DFT results

Within r2SCAN molecular dynamics, the recoil ejection of HfCl2 from the surface of a-HfO2 with 6.7 OH per nm², modified by swapping OH for Cl at 3.3 per nm² (HfCl2 (bridging ligands included) given a 19.18 eV kick normal to and out of the surface, 5 Hf-O and 2 Cl-Hf bonds to the surface, Hf lying 3.39 Å below the top atom, 1.19 nm² lateral cell, 0 K, one MD run, desorbing fragment = kicked atoms with retained ligands, minus any fragments that broke loose) (remark: may be off, as the trajectory didn't conserve energy well; a learned potential made the glass) is found to have a μ of the departing fragment within its integration spheres at 14.8 fs of 0.00 μB, a μ of the departing fragment within its integration spheres at 29.8 fs of 0.00 μB, a μ of the departing fragment within its integration spheres at 46.3 fs of 0.00 μB, a μ of the departing fragment within its integration spheres at 67.3 fs of 0.00 μB, a μ of the departing fragment within its integration spheres at 88.3 fs of 0.00 μB and a μ of the departing fragment within its integration spheres at 112.3 fs of 0.00 μB.
The recoil ejection of AlF from the surface of initially bare Al(111), then modified (added F: 21.8 per nm²) (kick along the outward normal to the group AlF as a whole with ligands that it shared with its neighbours, which has 3 Al-Al, 5 Al-F and 1 F-Al bonds to the surface and whose Al lies 1.01 Å below the highest atom, 0.83 nm² cell at 0 K, one trajectory after a recoil of 12.74 eV, the departing fragment being the kicked atoms with any ligands that hung on them, less any that have broken away) was studied in r2SCAN molecular dynamics, where its μ of the departing fragment within its integration spheres at 85.7 fs equals 0.00 μB, its μ of the departing fragment within its integration spheres at 111.96 fs equals 0.00 μB, its μ of the departing fragment within its integration spheres at 137.9 fs equals 0.00 μB, its μ of the departing fragment within its integration spheres at 163.4 fs equals 0.00 μB and its μ of the departing fragment within its integration spheres at 187.22 fs equals 0.00 μB.
Within r2SCAN molecular dynamics, the recoil ejection of ZnCl from the surface of hexagonal (wurtzite) ZnO(10-10), starting from the bare surface, with 2 Cl in place of O at 1.5 per nm² (outward-normal kick to the whole ZnCl group incl. shared ligands, 2 Zn-O, 1 Zn-Cl and 2 Cl-Zn bonds to the surface, Zn 2.85 Å below the highest atom, 1.34 nm² cell, 0 K, one trajectory, 6.541 eV recoil, departing fragment = kicked atoms plus ligands that stayed on them, minus any that broke away) is found to have a μ of the departing fragment within its integration spheres at 15.69 fs of 0.00 μB, a μ of the departing fragment within its integration spheres at 33.17 fs of 0.00 μB, a μ of the departing fragment within its integration spheres at 51.17 fs of 0.00 μB, a μ of the departing fragment within its integration spheres at 72.17 fs of 0.00 μB, a μ of the departing fragment within its integration spheres at 99.17 fs of 0.00 μB and a μ of the departing fragment within its integration spheres at 129.17 fs of 0.00 μB.
Within r2SCAN molecular dynamics, the recoil ejection of Si(OH)2 from the surface of amorphous SiO2 bearing 2.1 trimethylsiloxy (OSiMe3) groups and 2.1 OH groups per nm² (17.43 eV recoil of Si(OH)2 as a whole along the outward surface normal, 2 Si-O bonds to the surface, Si 4.83 Å below the highest atom, 1.45 nm² cell, 0 K, single trajectory, departing fragment = kicked atoms plus any ligands still attached, minus any atoms that broke away) (remark: may be off, as the trajectory didn't conserve energy well; a learned potential made the glass) is found to have a μ of the departing fragment within its integration spheres at 7.37 fs of 0.00 μB, a μ of the departing fragment within its integration spheres at 14.98 fs of 0.00 μB, a μ of the departing fragment within its integration spheres at 24.79 fs of 0.00 μB, a μ of the departing fragment within its integration spheres at 35.83 fs of 0.00 μB, a μ of the departing fragment within its integration spheres at 49.29 fs of 0.00 μB and a μ of the departing fragment within its integration spheres at 65.87 fs of 0.00 μB.
Within r2SCAN molecular dynamics, the recoil ejection of AlF from the surface of initially bare α-Al2O3(0001), then modified (O replaced by 2 F: 5.1 per nm²) (kick along the outward normal to the group AlF as a whole with ligands that it shared with its neighbours, which has 2 Al-O, 2 Al-F and 1 F-Al bonds to the surface and whose Al lies 1.70 Å below the highest atom, 1.37 nm² cell at 0 K, one trajectory after a recoil of 16.07 eV, the departing fragment being the kicked atoms with any ligands that hung on them, less any that have broken away) is found to have a μ of the departing fragment within its integration spheres at 76.22 fs of 0.30 μB, a μ of the departing fragment within its integration spheres at 92.31 fs of 0.33 μB, a μ of the departing fragment within its integration spheres at 114.27 fs of 0.32 μB and a μ of the departing fragment within its integration spheres at 153.56 fs of 0.19 μB.